Simulation summary

When a Si substitutional on B (SiB) in rhombohedral Ag$_{3}$BO$_{3}$ (R$\bar{3}$c, no. 167) is calculated with DD-RSH-CAM, the (1+/1-) level relative to the valence band maximum is 2.53 eV and the (1+/1-) level's depth below the conduction band minimum is 0.40 eV.
When La on Sr's site in SrCa(CO3)2 (Pmc21) is calculated with HSE06 hybrid DFT, the (1+/1-) level relative to the valence band maximum is 5.38 eV and the (1+/1-) level's depth below the conduction band minimum is 1.41 eV.
When an O vacancy (VO) in trigonal BaCa$_{2}$MgSi$_{2}$O$_{8}$ (P$\bar{3}$, no. 147) (site 6g at 0.12 0.35 0.68) is calculated with HSE06 hybrid DFT (remark: further charges may be stable), the (2+/0) level relative to the valence band maximum is 3.53 eV, the (2+/0) level's depth below the conduction band minimum is 3.40 eV, the (0/2-) level relative to the valence band maximum is 6.62 eV and the (0/2-) level's depth below the conduction band minimum is 0.32 eV.
We ran r²SCAN with HSE06 band edges on a S vacancy (VS) in triclinic AgZn$_{3}$InS$_{5}$ (P1, no. 1) (site 1a at 0.39 0.02 0.99) (remark: further charges may be stable) and found that its (2+/0) level relative to the valence band maximum is 0.79 eV and its (2+/0) level's depth below the conduction band minimum is 1.61 eV.
When an interstitial H atom ($\mathrm{H_{i}}$) in orthorhombic ZnSn$_{2}$O$_{5}$ (Cmcm, no. 63) is calculated with DD-RSH-CAM, the (1+/0) level relative to the valence band maximum is 4.27 eV and the (1+/0) level's depth below the conduction band minimum is 0.02 eV.
We ran DD-RSH-CAM on a Be interstitial ($\mathrm{Be_{i}}$) in orthorhombic CdBe$_{2}$Se$_{3}$ (Fdd2, no. 43) and found that its (2+/1+) level relative to the valence band maximum is 2.77 eV, its (2+/1+) level's depth below the conduction band minimum is 1.07 eV, its (1+/0) level relative to the valence band maximum is 2.78 eV, its (1+/0) level's depth below the conduction band minimum is 1.07 eV, its (0/1-) level relative to the valence band maximum is 2.95 eV and its (0/1-) level's depth below the conduction band minimum is 0.89 eV.
We ran HSE06 hybrid DFT on interstitial Co in monoclinic ZrO2 (P21/c) and found that its (3+/2+) level relative to the valence band maximum is 1.13 eV, its (3+/2+) level's depth below the conduction band minimum is 4.13 eV, its (2+/1+) level relative to the valence band maximum is 3.07 eV, its (2+/1+) level's depth below the conduction band minimum is 2.19 eV, its (1+/0) level relative to the valence band maximum is 4.41 eV and its (1+/0) level's depth below the conduction band minimum is 0.84 eV.
We ran DD-RSH-CAM on N on Te's site in Ag2InGaTe4 (I-4) and found that its (0/1-) level relative to the valence band maximum is 0.04 eV and its (0/1-) level's depth below the conduction band minimum is 1.37 eV.
When a vacancy on the O sublattice in trigonal Cs1 O12 Se2 Ta3 (P-3m1, #164) (site 6i at 0.49 0.51 0.82) is calculated with r²SCAN with HSE06 band edges (remark: further charges may be stable), the (2+/0) level relative to the valence band maximum is 2.58 eV and the (2+/0) level's depth below the conduction band minimum is 1.57 eV.
We ran r²SCAN with HSE06 band edges on an Al substitutional on Sn (AlSn) in tetragonal BeZnSn$_{2}$As$_{4}$ (I$\bar{4}$, no. 82) (site 2d at 0 0.5 0.75) and found that its (0/1-) level relative to the valence band maximum is 0.03 eV and its (0/1-) level's depth below the conduction band minimum is 1.12 eV.
We ran HSE06 hybrid DFT on a complex of an O vacancy and a Si substitutional on Zn (VO–SiZn) in wurtzite ZnO (remark: Si_Zn–v_O(+4) may not be converged) and found that its (4+/2+) level relative to the valence band maximum is 1.39 eV and its (4+/2+) level's depth below the conduction band minimum is 1.14 eV.
When a S-on-Zn antisite (SZn) in wurtzite ZnS is calculated with r²SCAN with HSE06 band edges, the (2+/1+) level relative to the valence band maximum is 0.21 eV, the (2+/1+) level's depth below the conduction band minimum is 3.22 eV, the (1+/0) level relative to the valence band maximum is 0.65 eV, the (1+/0) level's depth below the conduction band minimum is 2.79 eV, the (0/1-) level relative to the valence band maximum is 1.95 eV and the (0/1-) level's depth below the conduction band minimum is 1.48 eV.